[r2SCAN] Cr3FeAl2 (P4mm): plasma frequency = 1.77 eV, rms Fermi velocity = 1.99 ×10⁵ m/s, resistivity times mean free path = 33.6 ×10⁻¹⁶ Ω m², lowest plasma frequency = 1.62 eV, highest plasma frequency = 1.85 eV, resistivity times mean free path along best axis = 30.7 ×10⁻¹⁶ Ω m²
[r2SCAN] TiPtAu (P4/nmm): plasma frequency = 3.91 eV, rms Fermi velocity = 4.78 ×10⁵ m/s, resistivity times mean free path = 16.4 ×10⁻¹⁶ Ω m², lowest plasma frequency = 2.98 eV, highest plasma frequency = 4.30 eV, resistivity times mean free path along best axis = 14.1 ×10⁻¹⁶ Ω m²
[r²SCAN+rVV10] Mn5Te8 (C2/m): plasma frequency = 3.07 eV, rms Fermi velocity = 5.02 ×10⁵ m/s, resistivity times mean free path = 28.4 ×10⁻¹⁶ Ω m², lowest plasma frequency = 2.72 eV, highest plasma frequency = 3.41 eV, resistivity times mean free path along best axis = 23.9 ×10⁻¹⁶ Ω m²
[r2SCAN] Hf2TiPdN (P4/mmm): plasma frequency = 3.37 eV, rms Fermi velocity = 4.16 ×10⁵ m/s, resistivity times mean free path = 19.5 ×10⁻¹⁶ Ω m², lowest plasma frequency = 3.35 eV, highest plasma frequency = 3.42 eV, resistivity times mean free path along best axis = 17.5 ×10⁻¹⁶ Ω m²
[r2SCAN] Fe3Al4 (I4/mmm): plasma frequency = 3.53 eV, rms Fermi velocity = 4.07 ×10⁵ m/s, resistivity times mean free path = 17.0 ×10⁻¹⁶ Ω m², lowest plasma frequency = 3.33 eV, highest plasma frequency = 3.63 eV, resistivity times mean free path along best axis = 15.7 ×10⁻¹⁶ Ω m²
[r2SCAN] Ta2NbPt3 (Pmma): plasma frequency = 4.81 eV, rms Fermi velocity = 5.61 ×10⁵ m/s, resistivity times mean free path = 12.7 ×10⁻¹⁶ Ω m², lowest plasma frequency = 3.25 eV, highest plasma frequency = 6.45 eV, resistivity times mean free path along best axis = 7.74 ×10⁻¹⁶ Ω m²
[r2SCAN] LaY2ZrN4 (P2/m): plasma frequency = 4.58 eV, rms Fermi velocity = 8.53 ×10⁵ m/s, resistivity times mean free path = 20.1 ×10⁻¹⁶ Ω m², lowest plasma frequency = 4.37 eV, highest plasma frequency = 4.71 eV, resistivity times mean free path along best axis = 19.3 ×10⁻¹⁶ Ω m²
[r2SCAN] Hf5ZrN4 (C2/m): plasma frequency = 3.53 eV, rms Fermi velocity = 3.97 ×10⁵ m/s, resistivity times mean free path = 16.6 ×10⁻¹⁶ Ω m², lowest plasma frequency = 2.65 eV, highest plasma frequency = 4.21 eV, resistivity times mean free path along best axis = 11.4 ×10⁻¹⁶ Ω m²
[r2SCAN] HfZr5Al2 (Pbam): plasma frequency = 3.41 eV, rms Fermi velocity = 3.66 ×10⁵ m/s, resistivity times mean free path = 16.0 ×10⁻¹⁶ Ω m², lowest plasma frequency = 3.40 eV, highest plasma frequency = 3.43 eV, resistivity times mean free path along best axis = 15.8 ×10⁻¹⁶ Ω m²
[r²SCAN+rVV10] Ag5Br7 (P-1): plasma frequency = 2.07 eV, rms Fermi velocity = 2.78 ×10⁵ m/s, resistivity times mean free path = 34.6 ×10⁻¹⁶ Ω m², lowest plasma frequency = 0.69 eV, highest plasma frequency = 3.41 eV, resistivity times mean free path along best axis = 13.3 ×10⁻¹⁶ Ω m²
[r2SCAN] SrCoGa2 (Cmcm): plasma frequency = 2.87 eV, rms Fermi velocity = 3.61 ×10⁵ m/s, resistivity times mean free path = 24.7 ×10⁻¹⁶ Ω m², lowest plasma frequency = 1.92 eV, highest plasma frequency = 3.90 eV, resistivity times mean free path along best axis = 14.0 ×10⁻¹⁶ Ω m²
[r2SCAN] Ni2PtSi (Fmmm): plasma frequency = 1.76 eV, rms Fermi velocity = 2.22 ×10⁵ m/s, resistivity times mean free path = 38.3 ×10⁻¹⁶ Ω m², lowest plasma frequency = 1.53 eV, highest plasma frequency = 1.86 eV, resistivity times mean free path along best axis = 32.4 ×10⁻¹⁶ Ω m²